{"formula": "near-surface diffusion of C away from the bulk in Al/Ru-terminated RuAl(110)", "case": "C areal density 1.3 nm⁻², from the energetically preferred site 2.15–4.3 Å below the surface to that in the top 2.15 Å", "xc": "RPBE on rescaled rev-vdW-DF2 geometries", "remark": "not checked against measurements", "overall barrier height excluding zero-point energy [eV]": 1.29}
{"formula": "monoclinic ZrO2", "case": "pair made of titanium on the zirconium site and nitrogen on the oxygen site (Ti_Zr–N_O), charge +2, spin 1/2, on the O site with 3 Zr at a mean 2.09 Å, about C1 symmetry, nucleus: Zr with 6 O at 2.05 to 2.27 Å and 1 N at 2.37 Å, 2.37 Å from the atom with the most spin", "xc": "r2SCAN on HSE06 geometries", "remark": "not checked against measurements", "quadrupole interaction constant eQV_zz/h for zirconium-91 [MHz]": 29.9}
{"formula": "rutile SnO2", "case": "carbon on the oxygen site (C_O), charge +3, spin 1/2, about C1 symmetry, nucleus: O with 1 C at 1.37 Å and 2 Sn at 2.12 to 2.17 Å, 1.37 Å from the atom with the most spin", "xc": "DFT-HSE06", "remark": "this charge is never the stable one; a lower, rearranged state exists", "¹⁷O isotropic hyperfine coupling constant [MHz]": -20.1, "A_dip(¹⁷O) (A∥ = A_iso + 2A_dip) [MHz]": -28.1, "eQV_zz/h at the ¹⁷O nucleus [MHz]": -6.94, "quadrupolar asymmetry parameter η_Q": 0.59, "atomic spin population (Voronoi partitioning) [electrons]": 0.153, "s-orbital spin population in the atom's PAW sphere [electrons]": 0.003}
{"formula": "bare anatase TiO2(101)", "case": "surface Ti atom (bonded to 5 O, and to I of the adsorbate; 0.8 Å below the adsorbate-free surface's top heavy atom; one of 3 alike) beside intact adsorbed HfI4, coverage 0.86 per nm²", "xc": "r2SCAN ΔSCF on r2SCAN+rVV10 geometries", "remark": "its lab check passed, but had no case like this; less sure for a transition metal in a compound", "initial-state term of ΔE_B(Ti 2p3/2) relative to the substrate line [eV]": -0.09}
{"formula": "gaseous SbH(iPr)2", "case": "name: hydridodiisopropylantimony", "xc": "binary-encounter-Bethe (BEB) theory on G0W0 levels//ωB97X-D3(BJ)", "remark": "not checked against measurements", "electron-impact TICS at 10 eV [Å²]": 0.501, "electron-impact TICS at 12 eV [Å²]": 1.54, "electron-impact TICS at 15 eV [Å²]": 4.24, "electron-impact TICS at 20 eV [Å²]": 9.80, "electron-impact TICS at 30 eV [Å²]": 17.4, "electron-impact TICS at 50 eV [Å²]": 22.9}
{"formula": "2H-MoTe2 (P63/mmc) with Br on 1.56% of the Te sites (4.1×10²⁰ cm⁻³)", "case": "bulk layered crystal, periodic array of neutral dopants, at the undoped r2SCAN+rVV10 lattice, site symmetry 3m, no spin-orbit coupling", "xc": "LAK on r2SCAN+rVV10 geometries", "remark": "not checked against measurements; another form is close in energy, and other methods may prefer it", "free-electron count per dopant": 1}
{"formula": "anatase-type TiO2–HfO2 superlattice with (001) stacking", "case": "layering 5/1 (cation planes), σ = 0, SG C2, ideal anatase cell axes ordered a ≤ b", "xc": "DFT-PBEsol", "remark": "the same calculation in r2SCAN+rVV10 missed its lab check; functionals disagree on whether it's polar; the cell is polar, so this may be a frozen ferroelectric's response; its symmetry isn't settled", "soft-mode frequency along the a axis [1/cm]": 81, "frequency of the b-polarised soft phonon [1/cm]": 81, "frequency of the c-polarised soft phonon [1/cm]": 81, "soft-mode share of the a-axis lattice permittivity": 0.13, "fractional soft-mode contribution to ε_ion along b": 0.13, "soft-mode fraction of the ionic dielectric constant along c": 0.10}
{"formula": "cyclo[CH2CH2CH2CH2CH] adsorbed on Si-terminated Mo5Si3(110)", "xc": "rev-vdW-DF2", "net QTAIM charge on the adsorbate [e]": -0.59, "ΔΦ upon adsorption (1 adsorbate per 1.01 nm²) [eV]": -0.49, "wavenumber of the stiffest harmonic adsorbate mode [1/cm]": 2994}
{"formula": "HI on Si-terminated NiSi2(111) with 15.6 preadsorbed Si atoms per nm²", "case": "1.15 nm² of surface per periodic cell", "xc": "rev-vdW-DF2", "remark": "this method missed its lab check on clean surfaces; an adsorbed state may be short-lived", "adsorbate binding energy (negative = attractive) [eV]": -0.24, "change in adsorbate binding energy from the clean surface (positive = weakened, negative = strengthened) [eV]": 0.04}
{"formula": "the aqueous oxidation of the Si-Ge bond of Si(GeH3)(OH)2-GeH3 (a cluster model of SiGe) by HO2⁻", "case": "4 further explicit waters, etchant at 1 mol/L, multistep oxidation", "xc": "r2SCAN-D4/SMD//B3LYP-D4", "remark": "this method missed its lab check", "ΔG of the reactant complex vs. separated reactants (25 °C) [kJ/mol]": -20.7, "Gibbs energy of activation Δ‡G for TS1 measured from the isolated reactants (formation of the Si-O bond, 25 °C) [kJ/mol]": 18.5, "G_rel of the intermediate (adduct, 25 °C, separated reactants as reference) [kJ/mol]": -13.2, "ΔG(TS2) vs. separated reactants (Ge–O forming, Si–Ge and O–O breaking, H transfer, 25 °C) [kJ/mol]": -18.6, "ΔG of the product complex vs. separated reactants (25 °C) [kJ/mol]": -479.3}
{"formula": "ZrO2 (polar orthorhombic Pca2₁) doped with Er on 6.25% of the cation sublattice and charge-balanced by vacancies on 1.56% of O sites", "case": "ε = +2% (biaxial), (001) film, Zr30Er2O63 SQS supercell, uniform P reversal, spacer and polar layers trading places", "xc": "HSE06 on r2SCAN+rVV10 geometries", "remark": "4f levels left out", "theoretical E_g (at the transition state) [eV]": 4.96}
{"formula": "chlorinated (0001) face of α-phase Al2O3 with surface densities of 5.1 nm⁻² for terminal Cl and 5.1 nm⁻² for μ-OH", "case": "etch step *AlCl + HCl(g) → *AlCl-Cl + H (on 1 O) (HCl splitting its H-Cl bond), computational cell spanning 1.37 nm² in the surface plane", "xc": "rev-vdW-DF2//r2SCAN+rVV10", "remark": "not checked against measurements", "E_ads = E(surface + reactant) − E(surface) − E(reactant) [eV]": -0.19, "ΔE (separated reactants → product) [eV]": -0.04, "energy of the same dissociation from the separated reactants to its lowest product found, which may be bonded otherwise than in the equation [eV]": -0.16}
{"formula": "bare C-type (bixbyite) In2O3(111)", "case": "band of the In-O stretch of O bonded to In and Mo (2 modes per cell) at the reacting site after the step MoO2Cl2 → MoO2Cl* + Cl*, cell covering 1.8 square nanometres", "xc": "DFT-PBEsol", "remark": "such values missed their lab check in r2SCAN+rVV10; other bonds also changed, which the equation doesn't show; the product may have lower forms; less sure, as it couples to atoms that were held", "intensity-weighted average harmonic wavenumber [1/cm]": 339}
{"formula": "hydroxylated monoclinic HfO2(-111), with 2.3 terminal OH and 2.3 bridging OH per nm²", "case": "band of the Mo-O stretch of O bonded to Hf and Mo (one mode per cell) at the reacting site after the step O-MoO2Cl* + H2O → O-MoO2(OH)* + HCl (earlier: MoO2Cl2 binds at O-H and loses Cl as HCl), 1.3 nm² cell", "xc": "r2SCAN+rVV10", "remark": "the product may have lower forms", "average bond length for the stretching mode [Å]": 1.782, "interatomic force constant along the bond axis, from the Cartesian Hessian [eV/Å²]": 30.4}
{"formula": "zinc-blende InP", "sg": "F-43m, No. 216", "case": "technetium on the indium site (Tc_In), spin-polarized, total moment 1 μB at charge state +1 and 0 μB at charge state 0", "xc": "DFT-HSE06", "remark": "such values missed their lab check", "reorganization energy in charge state +1, from the optimized geometry of charge state 0 [eV]": 0.10, "Huang–Rhys factor S for relaxation in charge state +1 from the geometry of charge state 0": 4.7, "ħω_eff, charge state q = +1, along the +1/0 configuration coordinate [meV]": 18, "reorganization energy in charge state 0, from the optimized geometry of charge state +1 [eV]": 0.10, "Huang–Rhys factor S for relaxation in charge state 0 from the geometry of charge state +1": 4.6, "ħω_eff, charge state q = 0, along the +1/0 configuration coordinate [meV]": 19}
{"formula": "O vacancy with 2 La in place of Hf and Zr beside it near the interface of orthorhombic Hf0.5Zr0.5O2(100) on amorphous Al2O3", "case": "a-Al2O3 side of interface 1, d = 0.0 Å", "xc": "DFT-HSE06", "remark": "one site in one model; this method missed its lab check", "ε(0/-1) − E_VBM (orthorhombic Hf0.5Zr0.5O2) [eV]": 4.88, "ε(-1/-2) − E_VBM (orthorhombic Hf0.5Zr0.5O2) [eV]": 5.07}
{"formula": "amorphous GaZnO_x (Ga/Zn = 5/1)", "case": "O atom (neighbours Ga at 1.77 Å (which has 4 O), Ga at 1.79 Å (4 O); 2.09 Å from the defect) at an O vacancy (charge +2; the missing O was bonded to 3 Ga; nearest metals Ga at 1.6 Å, Ga at 2.2 Å, Ga at 2.6 Å, Ga at 3.3 Å and Ga at 3.4 Å), spectral broadening 1 eV, measured ZnO peak used as the energy calibration standard", "xc": "LAK with a full core hole on r2SCAN geometries", "remark": "such values missed their lab check; a learned potential made the glass; includes a lasting rearrangement of the glass", "X-ray absorption onset E_onset at the O K edge (0.25 Mb criterion) [eV]": 531.43, "E_centroid (O K-edge XAS, 528–548 eV) [eV]": 538.23, "E_peak of the O K-edge absorption (single peak) [eV]": 534.1}
{"formula": "held-flat layered hexagonal AlN with O on the anion sublattice (6.25% of sites) and compensating vacancies on the cation sublattice (2.08% of sites)", "case": "clamped to the wurtzite phase's (0001) plane at +3% biaxial strain, Al47N45O3 cell", "xc": "DFT (LDA)", "remark": "not checked against measurements", "energy relative to the wurtzite film [meV per formula unit]": 163.1}
{"formula": "Mg solute at the Σ = 7 (111) twist boundary in face-centred cubic Cu", "case": "on Cu sites, solute coverage 2.58 atoms/nm²", "xc": "LAK + Landauer transport", "remark": "the same calculation in r2SCAN missed its lab check on pure metals' clean boundaries; the solute changed the boundary's structure; may not be converged", "additional specific resistance due to the solute [fΩ m²]": 0.009, "AR [fΩ m²]": 0.113, "mean electron reflection probability [%]": 11.2, "area-normalised Landauer conductance, G/A [×10¹⁵ S/m²]": 0.9904}
{"formula": "SiHF3 adsorbed on the Rh (100) facet", "xc": "optB88-vdW//rev-vdW-DF2", "remark": "the same calculation in rev-vdW-DF2 missed its lab check; some starts fell apart, so it may be short-lived", "adsorbate binding energy (negative = attractive) [eV]": -0.30, "ΔE_form with HF, SiH4 and H2 gases as the energy reference [eV]": -4.37}
{"formula": "oxygen vacancy (V_O) in the vicinity of the SiO2/Si(001) interface", "case": "0.0 Å into the Si from interface 1, total charge 0, reaction: Si-Si + NH3 → Si-NH2 + H-Si", "xc": "RPBE", "remark": "one path at one site in one model; the bonds that change differ from those named; may include a change elsewhere in the stack; more than one step, with one saddle converged; not checked against measurements", "relative energy of the transition state (zero: separated neutral site and NH3 gas molecule) [eV]": 2.52}
{"formula": "AlN", "sg": "P63mc, No. 186", "case": "ordered alloy formed by replacing 1 out of every 8 Al atoms with Be, wurtzite, charge-neutral Al7BeN8 supercell, space group P3m1", "xc": "DFT-PBEsol", "remark": "may be of another magnetic state", "average lattice constant a (per host unit cell) [Å]": 3.097, "average lattice constant ⟨c⟩ in terms of the host cell [Å]": 4.902}
{"formula": "4H-SiC", "sg": "P63mc, No. 186", "case": "beryllium on the silicon site (Be_Si), 4H polytype, charge -2, C3v symmetry, local vibrational mode: the 2nd highest of 3, mostly of atoms other than the defect's Be, in a phonon gap", "xc": "HSE06 at r2SCAN's lattice", "remark": "its lab check passed, but had no case like this", "harmonic frequency [1/cm]": 663}
{"formula": "H-terminated Si(100)-(2×1) (one H per dimer atom)", "case": "etch step (*Si)2(*SiH)Si• + Br2(g) → (*Si)2(*SiH)SiBr + Br(g) (the dangling bond taking Br from Br2), computational cell spanning 1.18 nm² in the surface plane", "xc": "HSE06-D3(BJ)//r2SCAN+rVV10 with a ωB97M-V cluster correction", "remark": "not checked against measurements; its electronic state is in doubt", "energy required to desorb the volatile reaction product [eV]": 0.37}
{"formula": "aqueous oxidation of the Si-Sb bond of SiH2(OH)-SbH2 (a cluster model of antimony-doped silicon) by H2O2 with NH3", "case": "stepwise oxidation by 1 molar preassociated etchant with 3 added explicit waters", "xc": "r2SCAN-D4/SMD//B3LYP-D4", "remark": "this method missed its lab check; in ωB97M-V/SMD it lies below a neighboring minimum, so is no barrier from that side", "G_rel(TS2) at 25 °C (Si–Sb bond rupture, isolated reactants = 0) [kJ/mol]": 28.1}
{"formula": "beta-Si3N4", "case": "pair made of carbon on the silicon site and boron on the silicon site (C_Si–B_Si), spin-polarized, total moment 1 μB at charge state -2 and 0 μB at charge state -3", "xc": "HISS", "remark": "the pair isn't bound at some charges; this method missed its lab check", "trap level E_t − E_v (−2/−3) [eV]": 5.26, "trap depth E_c − E_t (−2/−3) [eV]": 1.36}
{"formula": "amorphous SiO2 with 4.1 OH per nm²", "case": "reaction O-H* + SiMe3(NEt2) → O-SiMe3* + HNEt2 (first ligand exchange), 1.45 nm² cell", "xc": "ωB97M-V//r2SCAN+rVV10", "remark": "r2SCAN+rVV10 missed its lab check on barriers; a higher saddle may lie on the way; one patch of a glass that a learned potential made; the reference surface relaxed to a lower form; the saddle covers only a later part of the step; the saddle covers only part of the step", "reverse barrier from the adsorbed products [eV]": 0.93}
{"formula": "clean Au(111)", "case": "ordered monolayer of the phosphonic acid C11H25O3P (R-PO(OH)2 → RPO3H* + ½ H2, R = undecyl), Γ = 3.43 molecules nm⁻², 1/cell", "xc": "rev-vdW-DF2", "remark": "this kind of calculation missed its lab check; without the herringbone reconstruction", "d_SAM (top uncoated-surface atom to top adsorbate atom, excl. H) [Å]": 12.2}
{"formula": "ordered Mg0.25Zn0.75Se", "sg": "P-43m, No. 215", "case": "lanthanum on the zinc site (La_Zn), alloy with an ordered atomic arrangement", "xc": "r2SCAN with HSE06 band edges + a hydrogenic model with r2SCAN's band mass", "remark": "less sure for a partly filled d or f shell; the host's gap may be too narrow; this method missed its lab check", "trap level E_t − E_v (+1/0) [eV]": 2.61, "trap depth E_c − E_t (+1/0) [eV]": 0.03}
{"formula": "(001)Si/HfO2 structure", "case": "O atom (bonded to 1 B at 1.33 Å and 1 Si at 1.66 Å with an angle of 145°; bonded to the added B; 0.3 Å into the Si from the interface) at a Si dangling bond (backed by two Si and one O) with B in place of the Si (charge 0; 1.1 Å into the Si from the interface) in a stack", "xc": "HSE06 ΔSCF", "remark": "atoms' shifts narrowly missed their lab check; one small model of the interface", "change in the same atom's O 1s binding energy on introducing the defect [eV]": 0.48}
{"formula": "a bilayer of SnSSe (S-Sn-Se from the bottom) on PtSe2 in AbC CbA stacking", "case": "sites lettered from the bottom, anions in capitals, strained to a common lattice", "xc": "rev-vdW-DF2", "remark": "not checked against measurements; rough, as the gap is nearly or fully closed", "ΔV (top vacuum − bottom vacuum) [mV]": 322.5}
{"formula": "InGaZnO4 (amorphous, surface OH: 6.9 nm⁻²)", "case": "band of the O-H stretch of OH bonded to Ga (one mode per cell) at the reacting site before the step O-AlCl2* + H2O → O-AlCl(OH)* + HCl (earlier: AlCl3 monomer binds at O-H and loses Cl as HCl), cell covering 1.2 square nanometres", "xc": "DFT-PBEsol", "remark": "such values missed their lab check in r2SCAN+rVV10; one small patch, and a learned potential made the glass", "harmonic vibrational frequency [1/cm]": 3703}